DFT results

single In adatom at a close-packed step on the Ag(100) surface / transition-state theory on RPBE with r2SCAN+rVV10's prefactor (remark: the same calculation in r2SCAN+rVV10 missed its lab check on barriers; only a scale, as the barrier is under 3 kT) / edge-diffusion jump rate per path along the base of the step at 400 °C: 1.3e+11 s⁻¹
single Nb adatom at a close-packed step on the Rh(100) surface / transition-state theory on PBEsol (remark: the same calculation in r2SCAN+rVV10 missed its lab check on barriers) / edge-diffusion jump rate per path along the base of the step at 25 °C: 0.032 s⁻¹ / edge-diffusion jump rate per path along the base of the step at 100 °C: 23 s⁻¹ / edge-diffusion jump rate per path along the base of the step at 250 °C: 41000 s⁻¹ / edge-diffusion jump rate per path along the base of the step at 400 °C: 2.6e+06 s⁻¹
single Co adatom at a close-packed step on the Ir(100) surface / transition-state theory on PBEsol with r2SCAN+rVV10's prefactor (remark: the same calculation in r2SCAN+rVV10 missed its lab check on barriers) / edge-diffusion jump rate per path along the base of the step at 25 °C: 0.0023 s⁻¹ / edge-diffusion jump rate per path along the base of the step at 100 °C: 3.0 s⁻¹ / edge-diffusion jump rate per path along the base of the step at 250 °C: 11000 s⁻¹ / edge-diffusion jump rate per path along the base of the step at 400 °C: 980000 s⁻¹
single Hf adatom at a close-packed step on the Nb(110) surface / transition-state theory on PBEsol (remark: the same calculation in r2SCAN+rVV10 missed its lab check on barriers) / edge-diffusion jump rate per path along the base of the step at 25 °C: 2.1e+06 s⁻¹ / edge-diffusion jump rate per path along the base of the step at 100 °C: 3.1e+07 s⁻¹ / edge-diffusion jump rate per path along the base of the step at 250 °C: 7.1e+08 s⁻¹ / edge-diffusion jump rate per path along the base of the step at 400 °C: 4e+09 s⁻¹
single chromium adatom at an A-type step, with its square microfacet, on Ni(111) / transition-state theory on RPBE (remark: the same calculation in r2SCAN+rVV10 missed its lab check on barriers) / edge-diffusion jump rate per path along the base of the step at 25 °C: 3.3e+08 s⁻¹ / edge-diffusion jump rate per path along the base of the step at 100 °C: 2.1e+09 s⁻¹ / edge-diffusion jump rate per path along the base of the step at 250 °C: 1.7e+10 s⁻¹ / edge-diffusion jump rate per path along the base of the step at 400 °C: 5.5e+10 s⁻¹
one Mg adatom at the triangular-microfaceted B step of the Ti(0001) surface / transition-state theory on RPBE with PBEsol's prefactor (remark: the same calculation in r2SCAN+rVV10 missed its lab check on barriers; only a scale, as the barrier is under 3 kT) / edge-diffusion jump rate per path along the base of the step at 250 °C: 3.1e+11 s⁻¹ / edge-diffusion jump rate per path along the base of the step at 400 °C: 5.1e+11 s⁻¹
a single In adatom at a B step (with a triangular microfacet) of Pd(111) / transition-state theory on RPBE with PBEsol's prefactor (remark: the same calculation in r2SCAN+rVV10 missed its lab check on barriers; the slab's magnetism may be an artefact) / edge-diffusion jump rate per path along the base of the step at 25 °C: 2.8e+07 s⁻¹ / edge-diffusion jump rate per path along the base of the step at 100 °C: 2.6e+08 s⁻¹ / edge-diffusion jump rate per path along the base of the step at 250 °C: 3.3e+09 s⁻¹ / edge-diffusion jump rate per path along the base of the step at 400 °C: 1.3e+10 s⁻¹
single Ni adatom at a close-packed step on the W(110) surface / transition-state theory on r2SCAN+rVV10 (remark: this method missed its lab check on barriers; the slab's magnetism may be an artefact) / edge-diffusion jump rate per path along the base of the step at 25 °C: 780 s⁻¹ / edge-diffusion jump rate per path along the base of the step at 100 °C: 70000 s⁻¹ / edge-diffusion jump rate per path along the base of the step at 250 °C: 1.2e+07 s⁻¹ / edge-diffusion jump rate per path along the base of the step at 400 °C: 2e+08 s⁻¹
single chromium adatom at an A-type step, with its square microfacet, on Pt(111) / transition-state theory on r2SCAN+rVV10 with PBEsol's prefactor (remark: this method missed its lab check on barriers; the slab's magnetism may be an artefact) / edge-diffusion jump rate per path along the base of the step at 25 °C: 1200 s⁻¹ / edge-diffusion jump rate per path along the base of the step at 100 °C: 110000 s⁻¹ / edge-diffusion jump rate per path along the base of the step at 250 °C: 1.8e+07 s⁻¹ / edge-diffusion jump rate per path along the base of the step at 400 °C: 3.2e+08 s⁻¹
single manganese adatom at an A-type step, with its square microfacet, on Re(0001) / transition-state theory on RPBE with r2SCAN+rVV10's prefactor (remark: the same calculation in r2SCAN+rVV10 missed its lab check on barriers; functionals disagree on its spin) / edge-diffusion jump rate per path along the base of the step at 25 °C: 66000 s⁻¹ / edge-diffusion jump rate per path along the base of the step at 100 °C: 2.4e+06 s⁻¹ / edge-diffusion jump rate per path along the base of the step at 250 °C: 1.4e+08 s⁻¹ / edge-diffusion jump rate per path along the base of the step at 400 °C: 1.3e+09 s⁻¹
single Sn adatom at a close-packed step of fcc Co(100) / transition-state theory on RPBE (remark: the same calculation in r2SCAN+rVV10 missed its lab check on barriers) / edge-diffusion jump rate per path along the base of the step at 25 °C: 5.2e+08 s⁻¹ / edge-diffusion jump rate per path along the base of the step at 100 °C: 2.6e+09 s⁻¹ / edge-diffusion jump rate per path along the base of the step at 250 °C: 1.6e+10 s⁻¹ / edge-diffusion jump rate per path along the base of the step at 400 °C: 4.6e+10 s⁻¹
single bismuth adatom at an A-type step, with its square microfacet, on Os(0001) / transition-state theory on PBEsol with r2SCAN+rVV10's prefactor (remark: the same calculation in r2SCAN+rVV10 missed its lab check on barriers) / edge-diffusion jump rate per path along the base of the step at 25 °C: 460 s⁻¹ / edge-diffusion jump rate per path along the base of the step at 100 °C: 41000 s⁻¹ / edge-diffusion jump rate per path along the base of the step at 250 °C: 6.9e+06 s⁻¹ / edge-diffusion jump rate per path along the base of the step at 400 °C: 1.2e+08 s⁻¹
a single Sb adatom at an A step (with a square microfacet) of Au(111) / transition-state theory on PBEsol with r2SCAN+rVV10's prefactor (remark: the same calculation in r2SCAN+rVV10 missed its lab check on barriers) / edge-diffusion jump rate per path along the base of the step at 25 °C: 55 s⁻¹ / edge-diffusion jump rate per path along the base of the step at 100 °C: 7900 s⁻¹ / edge-diffusion jump rate per path along the base of the step at 250 °C: 2.3e+06 s⁻¹ / edge-diffusion jump rate per path along the base of the step at 400 °C: 5.2e+07 s⁻¹
a single Fe adatom at an A step (with a square microfacet) of Cu(111) / transition-state theory on PBEsol with r2SCAN+rVV10's prefactor (remark: the same calculation in r2SCAN+rVV10 missed its lab check on barriers) / edge-diffusion jump rate per path along the base of the step at 25 °C: 5.2e+06 s⁻¹ / edge-diffusion jump rate per path along the base of the step at 100 °C: 7.4e+07 s⁻¹ / edge-diffusion jump rate per path along the base of the step at 250 °C: 1.6e+09 s⁻¹ / edge-diffusion jump rate per path along the base of the step at 400 °C: 8.4e+09 s⁻¹